{"compound": "ZrO2 (amorphous) contacted on both sides by TiN(001)", "system": "Zr atom (bonded to 5 O at 2.05 to 2.14 Å and 1 N at 2.13 Å; 2.1 Å into the amorphous ZrO2 from the electrode's outer plane) in a stack", "method": "LAK ΔSCF on r2SCAN geometries", "remark": "atoms' shifts narrowly missed their lab check; one small model of the interface; the stack has a lower, rebuilt form; a final state screened by an electron from the metal, up to 1 eV under the poorly screened one; the oxide's binding energies are probably too high", "offset of the solid's Fermi-referenced Zr 3d binding energy from the vacuum-referenced Zr 3d ionization energy of gaseous ZrF4 [eV]": -9.90}
{"compound": "amorphous ZrO2 between Pt(111) electrodes", "system": "Zr atom (bonded to 6 O at 2.06 to 2.14 Å; 5.0 Å into the amorphous ZrO2 from the electrode's outer plane) in a stack", "method": "PBEsol ΔSCF on r2SCAN geometries", "remark": "atoms' shifts narrowly missed their lab check; one small model of the interface; the oxide's binding energies are probably too high", "offset of the solid's Fermi-referenced Zr 3d binding energy from the vacuum-referenced Zr 3d ionization energy of gaseous ZrF4 [eV]": -9.90}
{"compound": "monoclinic ZrO2(001) on amorphous SiO2", "system": "mean line of the regular Zr atoms inside the monoclinic ZrO2 in a stack", "method": "HSE06 ΔSCF", "remark": "one small model of the interface", "difference of the Zr 3d binding energy from that of gaseous ZrF4 (the solid's counted from the valence band maximum of monoclinic ZrO2, and the gas's from the vacuum level) [eV]": -11.96}
{"compound": "orthorhombic Hf0.5Zr0.5O2 capacitor with W(001) electrodes and 6.0 excess oxygen atoms per nm²", "system": "Zr atom (bonded to 6 O at 2.02 to 2.16 Å; 3.4 Å from the defect's centre; 3.0 Å into the orthorhombic Hf0.5Zr0.5O2 from the electrode's outer plane that the polarization points towards) at Cl on O's site (1.5 Å into the orthorhombic Hf0.5Zr0.5O2 from the electrode's outer plane that the polarization points towards) in a stack", "method": "LAK ΔSCF on r2SCAN geometries", "remark": "atoms' shifts narrowly missed their lab check; one small model of the interface; the stack has a lower, rebuilt form; includes a wider rearrangement of the stack; a final state screened by an electron from the metal, up to 1 eV under the poorly screened one; the oxide's binding energies are probably too high", "offset of the solid's Fermi-referenced Zr 3d binding energy from the vacuum-referenced Zr 3d ionization energy of gaseous ZrF4 [eV]": -9.44}
{"compound": "layer of (100)-oriented o-Hf0.5Zr0.5O2 with an amorphous SiO2 underlayer", "system": "mean line of the regular Zr atoms inside the orthorhombic Hf0.5Zr0.5O2 in a stack", "method": "PBEsol ΔSCF on HSE06 geometries", "remark": "one small model of the interface; the alloy is an ordered stand-in", "difference of the Zr 3d binding energy from that of gaseous ZrF4 (the solid's counted from the valence band maximum of orthorhombic Hf0.5Zr0.5O2, and the gas's from the vacuum level) [eV]": -10.85}
{"compound": "layer of (100)-oriented o-Hf0.5Zr0.5O2 with an amorphous Al2O3 underlayer", "system": "mean line of the regular Zr atoms inside the orthorhombic Hf0.5Zr0.5O2 in a stack", "method": "r2SCAN ΔSCF on HSE06 geometries", "remark": "one small model of the interface; the alloy is an ordered stand-in", "difference of the Zr 3d binding energy from that of gaseous ZrF4 (the solid's counted from the valence band maximum of orthorhombic Hf0.5Zr0.5O2, and the gas's from the vacuum level) [eV]": -11.12}
{"compound": "TiN(111)/o-Hf0.5Zr0.5O2/TiN(111) heterostructure with extra O at an areal density of 5.6 nm⁻²", "system": "Zr atom (bonded to 6 O at 2.05 to 2.31 Å; 2.2 Å from the defect's centre; 2.8 Å into the orthorhombic Hf0.5Zr0.5O2 from the electrode's outer plane that the polarization points away from) at an O vacancy (1.3 Å outside the electrode's outer plane that the polarization points away from) in a stack", "method": "PBEsol ΔSCF on r2SCAN geometries", "remark": "atoms' shifts narrowly missed their lab check; one small model of the interface; the oxide has a head-to-head domain wall; a final state screened by an electron from the metal, up to 1 eV under the poorly screened one; the oxide's binding energies are probably too high", "offset of the solid's Fermi-referenced Zr 3d binding energy from the vacuum-referenced Zr 3d ionization energy of gaseous ZrF4 [eV]": -9.23}